{"formula": "Au3In", "sg": "Pm-3m", "case": "on the lattice of Pd3In", "xc": "M06-SX", "computed band gap [eV]": 0.0}
{"formula": "Al2B2AsP3", "sg": "Pm", "xc": "HSE06 hybrid DFT", "highest Γ-point phonon frequency of the simulation cell [cm-1]": 713.0, "ΔE_mix vs. Pmn21 AlBP2 and Pmn21 AlBAs2 [meV/atom]": -16.38}
{"formula": "monoclinic In3 Mg1 Sr2", "sg": "Cm, No. 8", "xc": "BEEF-vdW", "N(E) within ~0.4 eV of E_F [states/eV per atom]": 0.454}
{"formula": "hexagonal Ru3 Ti1", "sg": "P63/mmc, No. 194", "xc": "vdW-DF3-opt1", "N(E) within ~0.2 eV of E_F [states/eV per atom]": 1.175}
{"formula": "tetragonal Al1 Hf1 Sc1", "sg": "P4/nmm, No. 129", "xc": "SOGGA", "E_f [eV per atom]": -0.2}
{"formula": "Al5P2AsN2", "sg": "I-4m2", "xc": "DFT-LDA", "remark": "without LO-TO splitting", "maximum zone-center phonon frequency (no LO-TO splitting) [cm-1]": 613}
{"formula": "CdI2-type HfSe2", "case": "at p = 1 GPa", "xc": "r2SCAN+D3(BJ)", "frequency of the lowest Γ-point optical mode (negative values denote imaginary frequencies) [cm-1]": 108.5, "average lattice thermal conductivity at 300 K [W/mK]": 9.398, "in-plane (⊥ c) lattice thermal conductivity at 300 K [W/mK]": 12.56, "c-axis lattice thermal conductivity at 300 K [W/mK]": 3.072, "average lattice thermal conductivity of the isotopically pure crystal at 300 K [W/mK]": 9.525}
{"formula": "tetragonal Co1 Fe1 Pt2", "sg": "P4/mmm, No. 123", "xc": "HSE06 hybrid DFT", "total magnetic moment per atom [μ_B/atom]": 1.6}
{"formula": "ScGaSb2Te6", "sg": "R3m", "xc": "rSCAN", "remark": "doubtful", "N(E) within ~0.2 eV of E_F [states/eV per atom]": 0.247}
{"formula": "monoclinic Au5 Zn1", "sg": "P2/m, No. 10", "xc": "HSE06 hybrid DFT", "computed band gap [eV]": 0.0}
{"formula": "trigonal Mo2 Se5 Te3 W2", "sg": "P3m1, No. 156", "xc": "revTPSS", "computed band gap [eV]": 0.3}
{"formula": "orthorhombic Cd1 Mg2 Te4 Zn1", "sg": "Amm2, No. 38", "xc": "r2SCAN+rVV10", "computed band gap [eV]": 1.9}
{"formula": "Ga2TeSe", "sg": "Pm", "xc": "r2SCAN+D3(BJ)", "B_0 [GPa]": 28}
{"formula": "orthorhombic Cl1 K1 O2", "sg": "Cmcm, No. 63", "xc": "AK13", "direction-averaged optical dielectric constant": 2.236, "directionally averaged long-wavelength refractive index": 1.495}
{"formula": "cubic Co3 Pt1", "sg": "Pm-3m, No. 221", "xc": "HSE06 hybrid DFT", "total magnetic moment per atom [μ_B/atom]": 1.6}
{"formula": "tetragonal B1 Ga2 Ru2 Y1", "sg": "P4/mmm, No. 123", "xc": "DFT (PBEsol)", "electron-phonon resistivity at 300 K [μΩ cm]": 29}